Computed values

SbTeCl (P3m1) by HSE06 -> calculated energy band gap 1.53 eV
Na2PbHf3O8 (No. 160) by r2SCAN -> basal-plane hole effective mass 4.3 mₑ, effective hole mass along the crystallographic c axis 0.58 mₑ
Mg3H5F (No. 10) by HSE06 -> calculated energy band gap 5.15 eV
Tl6TaVS8 (P-43m) by r2SCAN+rVV10 -> calculated energy band gap 2.14 eV
Cr2FeGaN (P4/mmm) by r2SCAN -> modulus of rigidity 70.2 GPa, Young's modulus 179 GPa, Poisson's ratio ν 0.27, ρ_calc 6.70 g/cc, bulk modulus (K) 130 GPa, universal elastic anisotropy (AU) 0.49
HfRhIr2 (No. 123) by r2SCAN -> reflectance dip wavelength 480 nm, R at the reflectance dip 42 %
BaSc2As2 (No. 139) by r2SCAN+rVV10 -> closest Sc–As contact distance 2.72 Å, closest Ba–As contact distance 3.62 Å
RbY(NH2)4 (No. 15) by HSE06 -> calculated energy band gap 4.07 eV
InAl4S7 (No. 31) by r2SCAN -> elastic modulus c11 49.9 GPa, elastic modulus c12 13.1 GPa, elastic modulus c13 6.1 GPa, elastic modulus c22 47.4 GPa, elastic modulus c23 3.7 GPa, elastic modulus c33 66.2 GPa
ordered In2Se2.5S0.5 (No. 12) by r2SCAN+rVV10 -> compression modulus 49 GPa
BaCuF5 (No. 71) by r2SCAN -> elastic modulus c44 9.0 GPa, elastic modulus c55 14.5 GPa, elastic modulus c66 29.6 GPa
AgSb3 (No. 166) by r2SCAN+rVV10 -> density of states at the Fermi energy 0.48 per eV per atom